Simulation summary

Compound & System & Functional & Result \\
\hline
an isolated pair of neutral P and Tl atoms & lowest electronic state found, spin-unrestricted & scalar-relativistic r²SCAN & net number of unpaired spins (1.4 Å apart) 0.00; net number of unpaired spins (1.5 Å apart) 0.00; net number of unpaired spins (1.6 Å apart) 0.00; net number of unpaired spins (1.8 Å apart) 0.00; net number of unpaired spins (2 Å apart) 2; net number of unpaired spins (2.2 Å apart) 2 \\
an isolated pair of neutral Zr atoms & lowest electronic state found, spin-unrestricted & scalar-relativistic r²SCAN & net number of unpaired spins (0.9 Å apart) 0.00; net number of unpaired spins (1 Å apart) 2; net number of unpaired spins (1.1 Å apart) 2; net number of unpaired spins (1.2 Å apart) 2; net number of unpaired spins (2 Å apart) 2; net number of unpaired spins (2.2 Å apart) 2 \\